First-principles data

LaBiOSe2 in P-3m1 / DFT-HSE06 / calculated minimum direct band gap 1.82 eV
BaPb2F6 in P321 / PBE0 / calculated minimum direct band gap 5.76 eV / crystal density 7.17 g/cc
tetragonal VO2 in I4/mmm / r2SCAN+U / calculated minimum direct band gap 2.91 eV
Te5O4F22 in I4/mmm / DFT-r2SCAN / calculated minimum direct band gap 4.16 eV
rhombohedral NaRhF6 in R-3 / DFT-r2SCAN / calculated minimum direct band gap 0.23 eV
orthorhombic RbPbSb in Pnma / DFT-HSE06 / calculated minimum direct band gap 0.68 eV
cubic MoSBr in F-43m / DFT-HSE06 / calculated minimum direct band gap 1.83 eV
orthorhombic YCrSe3 in Pnma / DFT-r2SCAN / calculated minimum direct band gap 0.28 eV
tetragonal RaSr2SeBr4 in I4/mcm / DFT-HSE06 / calculated minimum direct band gap 3.85 eV
orthorhombic K2PtSe2 in Immm / DFT-HSE06 / calculated minimum direct band gap 2.61 eV / crystal density 5.23 g/cc / decomposition energy ΔE_d (compound minus competing phases) -76 meV atom⁻¹
orthorhombic LaYSc2O6 in Pmc2_1 / DFT-HSE06 / calculated minimum direct band gap 6.05 eV
tetragonal Mg2PoTe in I-42d / HSEsol / calculated minimum direct band gap 2.46 eV / crystal density 4.62 g/cc / decomposition energy ΔE_d (compound minus competing phases) 4 meV atom⁻¹
double perovskite Ba2YSbO6 / DFT-HSE06 / calculated minimum direct band gap 5.73 eV
rhombohedral AlSiTe3 in R-3 / DFT-HSE06 / calculated minimum direct band gap 1.95 eV
tetragonal KCrTe in P4/nmm / DFT-HSE06 / calculated minimum direct band gap 1.10 eV
orthorhombic FeOBr in Pca2_1 / r2SCAN+U+rVV10 / calculated minimum direct band gap 1.78 eV
hexagonal PbBe3O4 in P-62c / DFT-PBE / calculated minimum direct band gap 3.47 eV
rhombohedral K3Cu3FeF12 in R-3 / DFT-r2SCAN / calculated minimum direct band gap 1.30 eV
rhombohedral CsGeCl3 / DFT-HSE06 / calculated minimum direct band gap 2.30 eV
rhombohedral Li3AlF6 in R3 / DFT-HSE06 / calculated minimum direct band gap 10.86 eV / crystal density 2.87 g/cc / decomposition energy ΔE_d (compound minus competing phases) 10 meV atom⁻¹
monoclinic LaMn3Cr4O12 in C2/c / r2SCAN+U / calculated minimum direct band gap 0.65 eV
GaTaO4 in C2/m / DFT-HSE06 / calculated minimum direct band gap 6.14 eV
monoclinic Li3Ga2AlO6 in C2/m / DFT-r2SCAN / calculated minimum direct band gap 5.66 eV
TlBiHgTe3 in Cmcm / DFT-HSE06 / calculated minimum direct band gap 1.12 eV